First-principles data

Task: estimate the SevenNet-0 (machine-learned potential) result for NaAuICl (R3m).
Answer: formation energy -0.9 eV per atom

Q: What does r2SCAN meta-GGA give for intermetallic V3W2Al (#123)?
A: The ab-plane electron-phonon resistivity at room temperature is 34.85 micro-ohm cm, the c-axis electron-phonon resistivity at room temperature is 55.16 micro-ohm cm, the EPC constant λ is 0.332 and the electron mean free path at room temperature is 5.026 nm.

Q: What does HSE06 hybrid DFT give for CsRbCu2BrCl3 (#8)?
A: The ρ is 3.743 g/cc, the mean nearest-neighbour distance is 2.646 angstrom, the a-axis length is 14.81 angstrom, the b is 4.153 angstrom, the cell parameter along the c axis is 7.669 angstrom and the conventional unit cell angle β is 90.52 degrees.

Q: What does r2SCAN meta-GGA give for chalcopyrite AgInSe2 (#122) (uniaxial strain ε = -3% along [110])?
A: The E_strained − E_unstrained is 3.177 meV per atom and the uniaxial stress (+ tensile, − compressive) is -1.190 GPa.